## Fe5 Y1 (space group P6/mmm), (0001) in-plane biaxial strain of -3%
PW91 results
N(E) within ~0.2 eV of EF: 0.871 states/eV per atom
spin polarization ratio near the Fermi energy: 1.61 %
highest spin moment of any atom: 1.913 μB